First-principles data

formula & symmetry & system & theory & result \\
\hline
PbBr$_2$ & - & 2D sheet & HSE06@PBE & theoretical energy gap 3.6 eV \\
Fe$_4$CoCuNi$_2$ & P4/mmm & 2/2 SL & EAM (force field) & volume per atom 12 Å^3/atom \\